Within r²SCAN, PdPtTi (P4/nmm) is found to have a mean atomic volume of 15.4 Å3/atom.
Cl₆In₂LaRb (R3) (biaxial ε∥ = -0.8%, (101̄0) plane) was studied in HSE06, where its theoretical Eg^dir equals 4.558 eV.
Within r2SCAN+D3(BJ), InGaI6 (C2) is found to have a directionally averaged hole effective mass (harmonic mean) of 1.085 m₀.
Within AM05, CuAu2In4 (R-3m) is found to have a mean density of states in a window of roughly ±0.2 eV centred on EF of 0.388 states/eV per atom.
Cl₆PdRa (R3̄m) was studied in PBEsol, where its single-crystal elastic constant C13 equals 18.57 GPa, its single-crystal elastic constant C33 equals 69.39 GPa, its single-crystal elastic constant C44 equals 12.20 GPa, its Poisson's ratio νH in the Hill approximation equals 0.313, its longitudinal wave speed cL in a polycrystal equals 2.933 km/s and its shear sound speed (polycrystalline) equals 1.531 km/s.
Within PBEsol, Co₄NiRu₃ (C222) is found to have a mean density of states in a window of roughly ±0.2 eV centred on EF of 1.358 states/eV per atom, a spin polarisation near the Fermi level of -7.17 %, a Voigt–Reuss–Hill shear modulus of 154.3 GPa, an E_Hill of 389.5 GPa, a maximum local spin moment of 1.151 μB and a Poisson's ratio νH in the Hill approximation of 0.262.
Within r²SCAN, BrCl₄IRb₂Se (I4mm) (biaxial ε∥ = +1.2%, (110) plane) is found to have a mean atomic volume of 32.4 Å3/atom.
ZrGeSb (P4/nmm) (+1% uniaxial strain along [001]) was studied in SevenNet-l3i5 (machine-learned potential) (remark: without LO-TO splitting), where its highest-frequency Γ mode without LO–TO splitting equals 170 1/cm.
MgCdSSe (P4/mmm) was studied in LDA (remark: without LO-TO splitting), where its highest-frequency Γ mode without LO–TO splitting equals 238 1/cm.
Within HSE06, AsAuLaNa (F4̄3m) is found to have a theoretical Eg^dir of 0.900 eV.
Within PBEsol, KScSe2 (R-3m) is found to have a static dielectric constant ε0 of 15.1.
Within AM05, Ge₂LaNiZn (I4̄m2) is found to have a mean atomic volume of 17.7 Å3/atom.